Computed values

Tl_{i}[0] in La5Tl3 (C2/c, No. 15) (32-atom cell, Tl-rich growth conditions) was studied in r2SCAN, where its E_form equals 0.64 eV.

The (001) face of NbSn (Cmcm, No. 63) (film 17.7 angstroms in thickness) was studied in PET-OMat-S (machine-learned potential), where its surface energy per unit area equals 1.63 J m⁻².

A neutral Cl vacancy in Sb3O4Cl (P2/c) (32-atom cell, from the pure elements) was studied in PBEsol, where its E_form equals 3.17 eV.

The (010) surface of TaCo (Cmcm) (8.3 Å film) was studied in PBEsol, where its surface energy per unit area equals 3.00 J m⁻².

Within HSE06, a neutral Cd-on-Zn antisite (site 1 of 5) in Cd3Zn5Se8 (Pmm2) (32-atom cell, from the pure elements) (remark: doubtful: it includes the strain energy of another functional's geometry) is found to have an E_form of 0.31 eV.

Within PET-OMAD-S (machine-learned potential), CaZr4Zn5 (P4/mmm, No. 123) is found to have a cell volume per atom of 18.7 Å^3/atom.

Within PET-OMat-S (machine-learned potential), Sb_{Cr} (next to 5 Cr and 7 Ga) in Cr3Ga4 (C2/m, No. 12) (substituted fraction x = 1/18) is found to have a substitutional energy of 1.75 eV.

Within HSE06, Be3Zn4Te7 (R3m, No. 160) is found to have a calculated maximum bandgap in the neighbourhood of the Fermi energy of 2.571 eV and a calculated E_LUMO − E_HOMO of 2.571 eV.